First-principles data

r2SCAN+rVV10 gives the Sc(0001)/TiAl-terminated antiperovskite-structured Ti<sub>3</sub>AlC(111) interface a work of separation (WoS) of 3.42 J m-2, an adhesion energy W<sub>ad</sub> (capped at twice the metal's surface energy) of 3.00 J m-2, an angle of contact of 0 deg and a film–substrate separation of 2.51 Å.

r2SCAN+rVV10 predicts that NbPd<sub>3</sub>(112) [I4/mmm] deposited on BiVO<sub>4</sub>(010) [Pbcn] has a d<sub>min</sub> (film–substrate) of 1.91 Å and an interfacial dipole energy of -0.29 eV.